DFT results

AlTi2N [P6_3/mmc], Na_Ti, 1/16 substitution | r²SCAN+D3(BJ) | density of states within about 0.4 eV of the Fermi level 0.408 states/eV per atom